Relaxed structures from a DFT study of these cases:
- a 2-atom Bi cluster on bare TaC(100)
- a single Bi adatom on bare TaC(100)
- a 3-atom Bi cluster on bare TaC(100)
- a 4-atom Bi cluster on bare TaC(100)
- a 5-atom Bi cluster on bare TaC(100)
- a 6-atom Bi cluster on bare TaC(100)

They can include metastable forms and reference structures, such as a clean host or a free molecule. Learned potentials proposed many of the starting structures, and made any amorphous part.

A slab (BiC52Ta52), relaxed in r2SCAN+rVV10 with the first 52 atoms held:
105
Lattice="11.3545 0 0 0 11.3545 0 0 0 25.2" pbc="T T F"
C 0 0 2
Ta 2.184 0.437 2
C 4.367 0.873 2
Ta 6.551 1.31 2
C 8.734 1.747 2
Ta 10.918 2.184 2
C 1.747 2.62 2
Ta 3.93 3.057 2
C 6.114 3.494 2
Ta 8.298 3.93 2
C 10.481 4.367 2
Ta 1.31 4.804 2
C 3.494 5.24 2
Ta 5.677 5.677 2
C 7.861 6.114 2
Ta 10.044 6.551 2
C 0.873 6.987 2
Ta 3.057 7.424 2
C 5.24 7.861 2
Ta 7.424 8.298 2
C 9.608 8.734 2
Ta 0.437 9.171 2
C 2.62 9.608 2
Ta 4.804 10.044 2
C 6.987 10.481 2
Ta 9.171 10.918 2
Ta 0 0 4.227
C 2.184 0.437 4.227
Ta 4.367 0.873 4.227
C 6.551 1.31 4.227
Ta 8.734 1.747 4.227
C 10.918 2.184 4.227
Ta 1.747 2.62 4.227
C 3.93 3.057 4.227
Ta 6.114 3.494 4.227
C 8.298 3.93 4.227
Ta 10.481 4.367 4.227
C 1.31 4.804 4.227
Ta 3.494 5.24 4.227
C 5.677 5.677 4.227
Ta 7.861 6.114 4.227
C 10.044 6.551 4.227
Ta 0.873 6.987 4.227
C 3.057 7.424 4.227
Ta 5.24 7.861 4.227
C 7.424 8.298 4.227
Ta 9.608 8.734 4.227
C 0.437 9.171 4.227
Ta 2.62 9.608 4.227
C 4.804 10.044 4.227
Ta 6.987 10.481 4.227
C 9.171 10.918 4.227
Ta 2.188 0.438 6.396
Ta 6.552 1.309 6.445
Ta 10.914 2.181 6.396
Ta 3.944 3.049 6.423
Ta 8.29 3.916 6.423
Ta 1.312 4.806 6.401
Ta 5.681 5.673 6.396
Ta 10.047 6.55 6.401
Ta 3.056 7.424 6.401
Ta 7.423 8.302 6.396
Ta 0.438 9.168 6.401
Ta 4.813 10.058 6.423
Ta 9.158 10.926 6.423
C 4.369 0.875 6.489
C 8.733 1.746 6.491
C 1.75 2.621 6.474
C 6.115 3.492 6.489
C 10.48 4.365 6.477
C 3.497 5.238 6.477
C 7.863 6.111 6.474
C 0.874 6.987 6.476
C 5.24 7.863 6.474
C 9.607 8.736 6.477
C 2.624 9.609 6.477
C 6.987 10.482 6.491
C 11.353 11.352 6.474
Ta 1.738 2.627 8.545
Ta 10.482 4.376 8.55
Ta 7.868 6.123 8.545
Ta 0.875 6.987 8.549
Ta 5.234 7.851 8.544
Ta 9.618 8.733 8.549
Ta 0.01 11.347 8.544
Ta 4.315 0.864 8.596
C 6.551 1.31 8.586
Ta 8.788 1.756 8.598
Ta 6.106 3.546 8.596
Ta 3.486 5.241 8.55
Ta 2.621 9.598 8.55
Ta 6.997 10.428 8.598
C 2.183 0.436 8.736
C 10.92 2.184 8.737
C 3.923 3.064 8.714
C 8.306 3.939 8.714
C 1.315 4.804 8.726
C 5.677 5.678 8.736
C 10.046 6.547 8.726
C 3.057 7.427 8.726
C 7.426 8.296 8.737
C 0.434 9.17 8.726
C 4.797 10.036 8.714
C 9.18 10.909 8.714
Bi 6.55 1.311 10.866

A slab (BiC52Ta52), relaxed in RPBE with the first 52 atoms held:
105
Lattice="11.3545 0 0 0 11.3545 0 0 0 25.2" pbc="T T F"
C 0 0 2
Ta 2.184 0.437 2
C 4.367 0.873 2
Ta 6.551 1.31 2
C 8.734 1.747 2
Ta 10.918 2.184 2
C 1.747 2.62 2
Ta 3.93 3.057 2
C 6.114 3.494 2
Ta 8.298 3.93 2
C 10.481 4.367 2
Ta 1.31 4.804 2
C 3.494 5.24 2
Ta 5.677 5.677 2
C 7.861 6.114 2
Ta 10.044 6.551 2
C 0.873 6.987 2
Ta 3.057 7.424 2
C 5.24 7.861 2
Ta 7.424 8.298 2
C 9.608 8.734 2
Ta 0.437 9.171 2
C 2.62 9.608 2
Ta 4.804 10.044 2
C 6.987 10.481 2
Ta 9.171 10.918 2
Ta 0 0 4.227
C 2.184 0.437 4.227
Ta 4.367 0.873 4.227
C 6.551 1.31 4.227
Ta 8.734 1.747 4.227
C 10.918 2.184 4.227
Ta 1.747 2.62 4.227
C 3.93 3.057 4.227
Ta 6.114 3.494 4.227
C 8.298 3.93 4.227
Ta 10.481 4.367 4.227
C 1.31 4.804 4.227
Ta 3.494 5.24 4.227
C 5.677 5.677 4.227
Ta 7.861 6.114 4.227
C 10.044 6.551 4.227
Ta 0.873 6.987 4.227
C 3.057 7.424 4.227
Ta 5.24 7.861 4.227
C 7.424 8.298 4.227
Ta 9.608 8.734 4.227
C 0.437 9.171 4.227
Ta 2.62 9.608 4.227
C 4.804 10.044 4.227
Ta 6.987 10.481 4.227
C 9.171 10.918 4.227
Ta 2.186 0.439 6.429
Ta 10.914 2.182 6.429
Ta 1.31 4.806 6.434
Ta 5.678 5.674 6.429
Ta 10.045 6.55 6.434
Ta 3.054 7.425 6.434
Ta 7.421 8.301 6.429
Ta 0.435 9.169 6.434
C 11.351 -0.001 6.501
C 4.367 0.874 6.519
Ta 6.55 1.31 6.481
C 8.733 1.746 6.519
C 1.749 2.622 6.501
Ta 3.942 3.05 6.457
C 6.114 3.494 6.519
Ta 8.29 3.918 6.457
C 10.479 4.366 6.503
C 3.494 5.24 6.503
C 7.861 6.112 6.501
C 0.873 6.988 6.502
C 5.238 7.864 6.501
C 9.605 8.735 6.503
C 2.62 9.61 6.503
Ta 4.81 10.057 6.457
C 6.986 10.482 6.519
Ta 9.158 10.925 6.457
Ta 1.738 2.627 8.599
Ta 10.482 4.375 8.605
Ta 3.485 5.242 8.605
Ta 7.866 6.122 8.599
Ta 0.873 6.987 8.605
Ta 5.233 7.853 8.599
Ta 9.615 8.733 8.605
Ta 2.618 9.6 8.605
Ta 0.007 11.348 8.599
Ta 4.316 0.865 8.655
C 6.55 1.31 8.659
Ta 8.784 1.756 8.655
Ta 6.105 3.544 8.655
Ta 6.995 10.431 8.655
C 2.18 0.437 8.805
C 10.92 2.184 8.806
C 3.922 3.066 8.784
C 8.305 3.939 8.784
C 1.313 4.805 8.795
C 5.676 5.68 8.805
C 10.044 6.547 8.796
C 3.056 7.428 8.796
C 7.423 8.295 8.805
C 0.432 9.171 8.796
C 4.795 10.037 8.784
C 9.178 10.91 8.784
Bi 6.55 1.31 10.978

A slab (BiC52Ta52), relaxed in PBEsol with the first 52 atoms held:
105
Lattice="11.3545 0 0 0 11.3545 0 0 0 25.2" pbc="T T F"
C 0 0 2
Ta 2.184 0.437 2
C 4.367 0.873 2
Ta 6.551 1.31 2
C 8.734 1.747 2
Ta 10.918 2.184 2
C 1.747 2.62 2
Ta 3.93 3.057 2
C 6.114 3.494 2
Ta 8.298 3.93 2
C 10.481 4.367 2
Ta 1.31 4.804 2
C 3.494 5.24 2
Ta 5.677 5.677 2
C 7.861 6.114 2
Ta 10.044 6.551 2
C 0.873 6.987 2
Ta 3.057 7.424 2
C 5.24 7.861 2
Ta 7.424 8.298 2
C 9.608 8.734 2
Ta 0.437 9.171 2
C 2.62 9.608 2
Ta 4.804 10.044 2
C 6.987 10.481 2
Ta 9.171 10.918 2
Ta 0 0 4.227
C 2.184 0.437 4.227
Ta 4.367 0.873 4.227
C 6.551 1.31 4.227
Ta 8.734 1.747 4.227
C 10.918 2.184 4.227
Ta 1.747 2.62 4.227
C 3.93 3.057 4.227
Ta 6.114 3.494 4.227
C 8.298 3.93 4.227
Ta 10.481 4.367 4.227
C 1.31 4.804 4.227
Ta 3.494 5.24 4.227
C 5.677 5.677 4.227
Ta 7.861 6.114 4.227
C 10.044 6.551 4.227
Ta 0.873 6.987 4.227
C 3.057 7.424 4.227
Ta 5.24 7.861 4.227
C 7.424 8.298 4.227
Ta 9.608 8.734 4.227
C 0.437 9.171 4.227
Ta 2.62 9.608 4.227
C 4.804 10.044 4.227
Ta 6.987 10.481 4.227
C 9.171 10.918 4.227
Ta 2.186 0.439 6.388
Ta 6.55 1.31 6.435
Ta 10.914 2.182 6.388
Ta 3.943 3.05 6.412
Ta 8.29 3.917 6.412
Ta 1.31 4.806 6.393
Ta 5.679 5.674 6.388
Ta 10.046 6.551 6.393
Ta 3.054 7.424 6.392
Ta 7.421 8.301 6.388
Ta 0.436 9.169 6.393
Ta 4.81 10.058 6.412
Ta 9.157 10.925 6.412
C 11.351 -0.001 6.458
C 4.367 0.874 6.471
C 8.734 1.746 6.47
C 1.75 2.622 6.458
C 6.114 3.494 6.471
C 10.478 4.365 6.46
C 3.495 5.239 6.46
C 7.862 6.111 6.458
C 0.873 6.988 6.459
C 5.238 7.864 6.458
C 9.605 8.736 6.46
C 2.621 9.61 6.46
C 6.986 10.481 6.471
Ta 1.737 2.627 8.522
Ta 10.481 4.376 8.527
Ta 3.485 5.242 8.526
Ta 7.867 6.123 8.521
Ta 0.873 6.987 8.526
Ta 5.233 7.852 8.522
Ta 9.615 8.733 8.527
Ta 2.618 9.6 8.526
Ta 0.008 11.348 8.522
Ta 4.314 0.865 8.569
C 6.55 1.31 8.568
Ta 8.786 1.756 8.568
Ta 6.104 3.546 8.569
Ta 6.996 10.429 8.568
C 2.181 0.436 8.71
C 10.919 2.184 8.711
C 3.922 3.065 8.692
C 8.305 3.938 8.692
C 1.313 4.805 8.702
C 5.676 5.68 8.71
C 10.044 6.547 8.702
C 3.056 7.428 8.702
C 7.424 8.295 8.71
C 0.432 9.17 8.702
C 4.795 10.037 8.692
C 9.178 10.91 8.691
Bi 6.551 1.311 10.826

A slab (Bi2C52Ta52), relaxed in r2SCAN+rVV10 with the first 52 atoms held:
106
Lattice="11.3545 0 0 0 11.3545 0 0 0 25.2" pbc="T T F"
C 0 0 2
Ta 2.184 0.437 2
C 4.367 0.873 2
Ta 6.551 1.31 2
C 8.734 1.747 2
Ta 10.918 2.184 2
C 1.747 2.62 2
Ta 3.93 3.057 2
C 6.114 3.494 2
Ta 8.298 3.93 2
C 10.481 4.367 2
Ta 1.31 4.804 2
C 3.494 5.24 2
Ta 5.677 5.677 2
C 7.861 6.114 2
Ta 10.044 6.551 2
C 0.873 6.987 2
Ta 3.057 7.424 2
C 5.24 7.861 2
Ta 7.424 8.298 2
C 9.608 8.734 2
Ta 0.437 9.171 2
C 2.62 9.608 2
Ta 4.804 10.044 2
C 6.987 10.481 2
Ta 9.171 10.918 2
Ta 0 0 4.227
C 2.184 0.437 4.227
Ta 4.367 0.873 4.227
C 6.551 1.31 4.227
Ta 8.734 1.747 4.227
C 10.918 2.184 4.227
Ta 1.747 2.62 4.227
C 3.93 3.057 4.227
Ta 6.114 3.494 4.227
C 8.298 3.93 4.227
Ta 10.481 4.367 4.227
C 1.31 4.804 4.227
Ta 3.494 5.24 4.227
C 5.677 5.677 4.227
Ta 7.861 6.114 4.227
C 10.044 6.551 4.227
Ta 0.873 6.987 4.227
C 3.057 7.424 4.227
Ta 5.24 7.861 4.227
C 7.424 8.298 4.227
Ta 9.608 8.734 4.227
C 0.437 9.171 4.227
Ta 2.62 9.608 4.227
C 4.804 10.044 4.227
Ta 6.987 10.481 4.227
C 9.171 10.918 4.227
Ta 2.189 0.419 6.405
Ta 10.907 2.184 6.389
Ta 3.952 3.059 6.406
Ta 8.287 3.911 6.423
Ta 1.309 4.808 6.389
Ta 5.677 5.677 6.385
Ta 10.045 6.546 6.389
Ta 3.067 7.443 6.422
Ta 7.403 8.296 6.406
Ta 0.447 9.17 6.389
Ta 9.165 10.936 6.405
C 0 0 6.474
C 4.367 0.874 6.503
Ta 6.559 1.318 6.466
C 8.733 1.747 6.486
C 1.752 2.618 6.473
C 6.116 3.494 6.483
C 10.479 4.366 6.474
C 3.493 5.245 6.476
C 7.862 6.109 6.475
C 0.875 6.989 6.473
C 5.238 7.861 6.483
C 9.602 8.736 6.473
C 2.621 9.608 6.487
Ta 4.796 10.036 6.466
C 6.987 10.481 6.503
Ta 0 0 8.542
Ta 1.73 2.63 8.538
Ta 10.485 4.376 8.545
Ta 3.474 5.234 8.545
Ta 7.88 6.121 8.545
Ta 0.869 6.978 8.545
Ta 9.624 8.725 8.538
Ta 4.298 0.923 8.6
C 6.538 1.284 8.625
Ta 8.797 1.765 8.607
Ta 6.109 3.561 8.601
Ta 5.245 7.793 8.601
Ta 2.558 9.588 8.607
C 4.817 10.07 8.625
Ta 7.056 10.432 8.601
C 2.174 0.447 8.723
C 10.924 2.187 8.74
C 3.918 3.064 8.726
C 8.31 3.943 8.705
C 1.312 4.808 8.723
C 10.043 6.547 8.723
C 3.044 7.411 8.706
C 7.436 8.29 8.725
C 0.431 9.168 8.74
C 9.181 10.907 8.724
C 5.677 5.677 8.75
Bi 6.737 1.597 10.895
Bi 4.619 9.758 10.894

A slab (Bi2C52Ta52), relaxed in r2SCAN+rVV10 with the first 52 atoms held:
106
Lattice="11.3545 0 0 0 11.3545 0 0 0 25.2" pbc="T T F"
C 0 0 2
Ta 2.184 0.437 2
C 4.367 0.873 2
Ta 6.551 1.31 2
C 8.734 1.747 2
Ta 10.918 2.184 2
C 1.747 2.62 2
Ta 3.93 3.057 2
C 6.114 3.494 2
Ta 8.298 3.93 2
C 10.481 4.367 2
Ta 1.31 4.804 2
C 3.494 5.24 2
Ta 5.677 5.677 2
C 7.861 6.114 2
Ta 10.044 6.551 2
C 0.873 6.987 2
Ta 3.057 7.424 2
C 5.24 7.861 2
Ta 7.424 8.298 2
C 9.608 8.734 2
Ta 0.437 9.171 2
C 2.62 9.608 2
Ta 4.804 10.044 2
C 6.987 10.481 2
Ta 9.171 10.918 2
Ta 0 0 4.227
C 2.184 0.437 4.227
Ta 4.367 0.873 4.227
C 6.551 1.31 4.227
Ta 8.734 1.747 4.227
C 10.918 2.184 4.227
Ta 1.747 2.62 4.227
C 3.93 3.057 4.227
Ta 6.114 3.494 4.227
C 8.298 3.93 4.227
Ta 10.481 4.367 4.227
C 1.31 4.804 4.227
Ta 3.494 5.24 4.227
C 5.677 5.677 4.227
Ta 7.861 6.114 4.227
C 10.044 6.551 4.227
Ta 0.873 6.987 4.227
C 3.057 7.424 4.227
Ta 5.24 7.861 4.227
C 7.424 8.298 4.227
Ta 9.608 8.734 4.227
C 0.437 9.171 4.227
Ta 2.62 9.608 4.227
C 4.804 10.044 4.227
Ta 6.987 10.481 4.227
C 9.171 10.918 4.227
Ta 2.184 0.436 6.384
Ta 6.553 1.306 6.389
Ta 10.927 2.203 6.423
Ta 3.909 3.054 6.407
Ta 8.308 3.929 6.388
Ta 5.672 5.696 6.406
Ta 10.05 6.533 6.405
Ta 7.413 8.299 6.388
Ta 0.46 9.173 6.407
Ta 4.793 10.025 6.425
Ta 9.169 10.922 6.39
C -0.001 0.005 6.475
C 4.368 0.869 6.474
C 8.736 1.748 6.473
C 1.744 2.621 6.483
C 6.109 3.496 6.472
C 10.482 4.367 6.487
Ta 1.302 4.796 6.471
C 3.494 5.239 6.502
C 7.861 6.114 6.474
C 0.874 6.988 6.503
Ta 3.065 7.433 6.47
C 5.239 7.861 6.486
C 9.613 8.732 6.472
C 2.623 9.608 6.483
C 6.986 10.479 6.473
Ta 4.387 0.882 8.544
Ta 8.73 1.735 8.545
Ta 6.133 3.482 8.537
Ta 7.86 6.115 8.541
Ta 9.589 8.745 8.537
Ta 6.991 10.491 8.545
Ta 11.335 11.347 8.545
Ta 1.75 2.553 8.601
Ta 10.415 4.346 8.607
C 1.323 4.83 8.622
Ta 3.567 5.189 8.599
Ta 0.801 7.038 8.6
C 3.044 7.397 8.624
Ta 5.304 7.881 8.608
Ta 2.618 9.678 8.603
C 2.184 0.436 8.749
C 6.549 1.306 8.722
C 10.905 2.172 8.708
C 3.942 3.049 8.726
C 8.291 3.928 8.74
C 5.687 5.666 8.724
C 10.034 6.562 8.723
C 7.431 8.3 8.74
C 0.425 9.18 8.725
C 4.817 10.056 8.707
C 9.173 10.922 8.722
Bi 1.123 4.524 10.89
Bi 3.242 7.714 10.894

A slab (Bi2C52Ta52), relaxed in RPBE with the first 52 atoms held:
106
Lattice="11.3545 0 0 0 11.3545 0 0 0 25.2" pbc="T T F"
C 0 0 2
Ta 2.184 0.437 2
C 4.367 0.873 2
Ta 6.551 1.31 2
C 8.734 1.747 2
Ta 10.918 2.184 2
C 1.747 2.62 2
Ta 3.93 3.057 2
C 6.114 3.494 2
Ta 8.298 3.93 2
C 10.481 4.367 2
Ta 1.31 4.804 2
C 3.494 5.24 2
Ta 5.677 5.677 2
C 7.861 6.114 2
Ta 10.044 6.551 2
C 0.873 6.987 2
Ta 3.057 7.424 2
C 5.24 7.861 2
Ta 7.424 8.298 2
C 9.608 8.734 2
Ta 0.437 9.171 2
C 2.62 9.608 2
Ta 4.804 10.044 2
C 6.987 10.481 2
Ta 9.171 10.918 2
Ta 0 0 4.227
C 2.184 0.437 4.227
Ta 4.367 0.873 4.227
C 6.551 1.31 4.227
Ta 8.734 1.747 4.227
C 10.918 2.184 4.227
Ta 1.747 2.62 4.227
C 3.93 3.057 4.227
Ta 6.114 3.494 4.227
C 8.298 3.93 4.227
Ta 10.481 4.367 4.227
C 1.31 4.804 4.227
Ta 3.494 5.24 4.227
C 5.677 5.677 4.227
Ta 7.861 6.114 4.227
C 10.044 6.551 4.227
Ta 0.873 6.987 4.227
C 3.057 7.424 4.227
Ta 5.24 7.861 4.227
C 7.424 8.298 4.227
Ta 9.608 8.734 4.227
C 0.437 9.171 4.227
Ta 2.62 9.608 4.227
C 4.804 10.044 4.227
Ta 6.987 10.481 4.227
C 9.171 10.918 4.227
Ta 2.184 0.437 6.418
Ta 6.552 1.306 6.424
Ta 3.913 3.055 6.44
Ta 8.306 3.929 6.423
Ta 5.672 5.691 6.439
Ta 10.049 6.537 6.439
Ta 7.415 8.299 6.422
Ta 0.454 9.172 6.44
Ta 9.17 10.922 6.424
C 0 0.004 6.502
C 4.367 0.869 6.502
C 8.735 1.748 6.501
Ta 10.925 2.199 6.458
C 1.745 2.62 6.513
C 6.11 3.495 6.499
C 10.482 4.367 6.517
Ta 1.304 4.799 6.498
C 3.493 5.24 6.535
C 7.861 6.114 6.5
C 0.874 6.987 6.535
Ta 3.063 7.429 6.498
C 5.24 7.861 6.517
C 9.612 8.733 6.499
C 2.622 9.608 6.513
Ta 4.796 10.029 6.458
C 6.986 10.48 6.501
Ta 4.383 0.877 8.6
Ta 8.73 1.739 8.602
Ta 6.127 3.484 8.593
Ta 7.861 6.114 8.596
Ta 9.595 8.744 8.593
Ta 6.992 10.489 8.601
Ta 11.338 11.351 8.6
Ta 1.751 2.562 8.656
Ta 10.424 4.352 8.663
C 1.32 4.824 8.695
Ta 3.554 5.198 8.667
Ta 0.814 7.03 8.667
C 3.047 7.403 8.695
Ta 5.297 7.876 8.663
Ta 2.616 9.666 8.656
C 2.183 0.437 8.82
C 6.548 1.306 8.794
C 10.906 2.174 8.78
C 3.942 3.048 8.795
C 8.29 3.928 8.811
C 5.688 5.666 8.792
C 10.034 6.562 8.792
C 7.432 8.3 8.81
C 0.425 9.18 8.795
C 4.815 10.054 8.78
C 9.173 10.922 8.794
Bi 1.138 4.543 11.019
Bi 3.229 7.686 11.019

A slab (Bi2C52Ta52), relaxed in PBEsol with the first 52 atoms held:
106
Lattice="11.3545 0 0 0 11.3545 0 0 0 25.2" pbc="T T F"
C 0 0 2
Ta 2.184 0.437 2
C 4.367 0.873 2
Ta 6.551 1.31 2
C 8.734 1.747 2
Ta 10.918 2.184 2
C 1.747 2.62 2
Ta 3.93 3.057 2
C 6.114 3.494 2
Ta 8.298 3.93 2
C 10.481 4.367 2
Ta 1.31 4.804 2
C 3.494 5.24 2
Ta 5.677 5.677 2
C 7.861 6.114 2
Ta 10.044 6.551 2
C 0.873 6.987 2
Ta 3.057 7.424 2
C 5.24 7.861 2
Ta 7.424 8.298 2
C 9.608 8.734 2
Ta 0.437 9.171 2
C 2.62 9.608 2
Ta 4.804 10.044 2
C 6.987 10.481 2
Ta 9.171 10.918 2
Ta 0 0 4.227
C 2.184 0.437 4.227
Ta 4.367 0.873 4.227
C 6.551 1.31 4.227
Ta 8.734 1.747 4.227
C 10.918 2.184 4.227
Ta 1.747 2.62 4.227
C 3.93 3.057 4.227
Ta 6.114 3.494 4.227
C 8.298 3.93 4.227
Ta 10.481 4.367 4.227
C 1.31 4.804 4.227
Ta 3.494 5.24 4.227
C 5.677 5.677 4.227
Ta 7.861 6.114 4.227
C 10.044 6.551 4.227
Ta 0.873 6.987 4.227
C 3.057 7.424 4.227
Ta 5.24 7.861 4.227
C 7.424 8.298 4.227
Ta 9.608 8.734 4.227
C 0.437 9.171 4.227
Ta 2.62 9.608 4.227
C 4.804 10.044 4.227
Ta 6.987 10.481 4.227
C 9.171 10.918 4.227
Ta 2.184 0.437 6.38
Ta 6.553 1.306 6.385
Ta 10.926 2.201 6.413
Ta 3.912 3.053 6.398
Ta 8.306 3.929 6.383
Ta 5.673 5.692 6.397
Ta 10.049 6.536 6.397
Ta 7.415 8.299 6.382
Ta 0.456 9.175 6.398
Ta 4.796 10.027 6.414
Ta 9.169 10.922 6.385
C -0.001 0.006 6.458
C 4.368 0.868 6.458
C 8.736 1.749 6.457
C 1.745 2.619 6.464
C 6.109 3.495 6.456
C 10.481 4.367 6.467
Ta 1.303 4.796 6.453
C 3.495 5.239 6.484
C 7.861 6.114 6.457
C 0.873 6.989 6.484
Ta 3.064 7.432 6.453
C 5.241 7.86 6.467
C 9.613 8.733 6.456
C 2.622 9.609 6.464
C 6.986 10.479 6.458
Ta 4.385 0.877 8.523
Ta 8.73 1.738 8.524
Ta 6.13 3.483 8.517
Ta 7.861 6.114 8.519
Ta 9.592 8.745 8.517
Ta 6.991 10.489 8.524
Ta 11.336 11.351 8.523
Ta 1.752 2.556 8.568
Ta 10.419 4.35 8.574
C 1.322 4.828 8.6
Ta 3.564 5.19 8.579
Ta 0.803 7.037 8.58
C 3.046 7.4 8.6
Ta 5.302 7.878 8.574
Ta 2.615 9.673 8.569
C 2.183 0.437 8.723
C 6.549 1.306 8.7
C 10.907 2.176 8.695
C 3.942 3.047 8.705
C 8.29 3.928 8.715
C 5.688 5.666 8.703
C 10.034 6.562 8.703
C 7.431 8.3 8.715
C 0.425 9.181 8.705
C 4.814 10.052 8.694
C 9.173 10.922 8.7
Bi 1.157 4.573 10.85
Bi 3.209 7.659 10.85

A slab (Bi3C52Ta52), relaxed in r2SCAN+rVV10 with the first 52 atoms held:
107
Lattice="11.3545 0 0 0 11.3545 0 0 0 25.2" pbc="T T F"
C 0 0 2
Ta 2.184 0.437 2
C 4.367 0.873 2
Ta 6.551 1.31 2
C 8.734 1.747 2
Ta 10.918 2.184 2
C 1.747 2.62 2
Ta 3.93 3.057 2
C 6.114 3.494 2
Ta 8.298 3.93 2
C 10.481 4.367 2
Ta 1.31 4.804 2
C 3.494 5.24 2
Ta 5.677 5.677 2
C 7.861 6.114 2
Ta 10.044 6.551 2
C 0.873 6.987 2
Ta 3.057 7.424 2
C 5.24 7.861 2
Ta 7.424 8.298 2
C 9.608 8.734 2
Ta 0.437 9.171 2
C 2.62 9.608 2
Ta 4.804 10.044 2
C 6.987 10.481 2
Ta 9.171 10.918 2
Ta 0 0 4.227
C 2.184 0.437 4.227
Ta 4.367 0.873 4.227
C 6.551 1.31 4.227
Ta 8.734 1.747 4.227
C 10.918 2.184 4.227
Ta 1.747 2.62 4.227
C 3.93 3.057 4.227
Ta 6.114 3.494 4.227
C 8.298 3.93 4.227
Ta 10.481 4.367 4.227
C 1.31 4.804 4.227
Ta 3.494 5.24 4.227
C 5.677 5.677 4.227
Ta 7.861 6.114 4.227
C 10.044 6.551 4.227
Ta 0.873 6.987 4.227
C 3.057 7.424 4.227
Ta 5.24 7.861 4.227
C 7.424 8.298 4.227
Ta 9.608 8.734 4.227
C 0.437 9.171 4.227
Ta 2.62 9.608 4.227
C 4.804 10.044 4.227
Ta 6.987 10.481 4.227
C 9.171 10.918 4.227
Ta 2.188 0.419 6.404
Ta 10.912 2.173 6.394
Ta 3.953 3.049 6.415
Ta 8.277 3.917 6.405
Ta 1.314 4.818 6.384
Ta 5.673 5.663 6.384
Ta 10.065 6.564 6.405
Ta 3.035 7.432 6.415
Ta 7.43 8.308 6.394
Ta 4.799 10.062 6.404
C 4.371 0.877 6.481
Ta 6.547 1.319 6.454
C 8.736 1.743 6.498
C 1.751 2.619 6.472
C 6.114 3.49 6.482
C 10.477 4.365 6.473
C 3.494 5.24 6.471
C 7.864 6.116 6.473
C 0.874 6.99 6.482
C 5.236 7.862 6.472
C 9.606 8.738 6.499
Ta 0.44 9.162 6.455
C 2.617 9.604 6.481
C 6.988 10.483 6.497
Ta 9.171 10.918 6.468
C -0.001 11.353 6.497
Ta 1.747 2.644 8.537
Ta 10.483 4.375 8.539
Ta 3.494 5.24 8.545
Ta 7.859 6.106 8.539
Ta 5.24 7.837 8.537
Ta 0.062 0.056 8.601
Ta 4.303 0.88 8.598
C 6.575 1.298 8.621
Ta 8.771 1.819 8.608
Ta 6.099 3.558 8.601
Ta 0.888 6.923 8.602
Ta 9.571 8.662 8.609
C 0.413 9.182 8.621
Ta 2.684 9.602 8.598
Ta 6.925 10.425 8.6
C 2.189 0.45 8.746
C 10.928 2.197 8.721
C 3.923 3.065 8.703
C 8.308 3.944 8.729
C 1.315 4.799 8.74
C 5.673 5.682 8.74
C 10.034 6.537 8.729
C 3.065 7.416 8.703
C 7.414 8.284 8.721
C 4.798 10.031 8.746
C 9.171 10.918 8.653
Bi 6.26 1.516 10.91
Bi 0.733 8.962 10.911
Bi 9.177 10.915 10.959

A slab (Bi3C52Ta52), relaxed in r2SCAN+rVV10 with the first 52 atoms held:
107
Lattice="11.3545 0 0 0 11.3545 0 0 0 25.2" pbc="T T F"
C 0 0 2
Ta 2.184 0.437 2
C 4.367 0.873 2
Ta 6.551 1.31 2
C 8.734 1.747 2
Ta 10.918 2.184 2
C 1.747 2.62 2
Ta 3.93 3.057 2
C 6.114 3.494 2
Ta 8.298 3.93 2
C 10.481 4.367 2
Ta 1.31 4.804 2
C 3.494 5.24 2
Ta 5.677 5.677 2
C 7.861 6.114 2
Ta 10.044 6.551 2
C 0.873 6.987 2
Ta 3.057 7.424 2
C 5.24 7.861 2
Ta 7.424 8.298 2
C 9.608 8.734 2
Ta 0.437 9.171 2
C 2.62 9.608 2
Ta 4.804 10.044 2
C 6.987 10.481 2
Ta 9.171 10.918 2
Ta 0 0 4.227
C 2.184 0.437 4.227
Ta 4.367 0.873 4.227
C 6.551 1.31 4.227
Ta 8.734 1.747 4.227
C 10.918 2.184 4.227
Ta 1.747 2.62 4.227
C 3.93 3.057 4.227
Ta 6.114 3.494 4.227
C 8.298 3.93 4.227
Ta 10.481 4.367 4.227
C 1.31 4.804 4.227
Ta 3.494 5.24 4.227
C 5.677 5.677 4.227
Ta 7.861 6.114 4.227
C 10.044 6.551 4.227
Ta 0.873 6.987 4.227
C 3.057 7.424 4.227
Ta 5.24 7.861 4.227
C 7.424 8.298 4.227
Ta 9.608 8.734 4.227
C 0.437 9.171 4.227
Ta 2.62 9.608 4.227
C 4.804 10.044 4.227
Ta 6.987 10.481 4.227
C 9.171 10.918 4.227
Ta 2.217 0.416 6.416
Ta 6.524 1.28 6.424
Ta 10.924 2.182 6.396
Ta 3.936 3.036 6.401
Ta 8.297 3.928 6.395
Ta 1.312 4.81 6.399
Ta 5.673 5.692 6.403
Ta 10.04 6.551 6.401
Ta 3.072 7.462 6.421
Ta 7.394 8.316 6.437
Ta 0.455 9.176 6.403
Ta 9.154 10.91 6.398
C 0.001 0 6.48
C 4.369 0.872 6.483
C 8.73 1.742 6.481
C 1.752 2.618 6.482
C 6.114 3.492 6.476
C 10.482 4.366 6.476
C 3.494 5.245 6.477
C 7.856 6.117 6.476
C 0.875 6.991 6.478
C 5.237 7.87 6.497
C 9.604 8.735 6.474
C 2.622 9.609 6.481
Ta 4.789 10.054 6.46
C 6.978 10.477 6.501
Ta 0 0.001 8.547
Ta 6.12 3.5 8.543
Ta 10.482 4.361 8.546
Ta 3.499 5.245 8.546
Ta 7.864 6.119 8.548
Ta 0.873 6.98 8.548
Ta 9.609 8.733 8.544
Ta 8.73 1.739 8.55
Ta 1.75 2.622 8.55
Ta 5.232 7.867 8.647
C 4.786 10.055 8.618
Ta 6.974 10.485 8.648
C 2.169 0.448 8.712
Ta 4.358 0.888 8.657
C 6.569 1.325 8.699
C 10.918 2.184 8.72
C 3.93 3.068 8.72
C 8.299 3.927 8.716
C 1.309 4.805 8.72
C 5.677 5.679 8.729
C 10.044 6.546 8.719
C 3.05 7.404 8.698
C 7.46 8.272 8.669
C 0.427 9.169 8.721
Ta 2.6 9.607 8.657
C 9.169 10.917 8.724
Bi 6.202 9.055 11.394
Bi 4.849 0.428 11.631
Bi 3.175 9.361 11.64
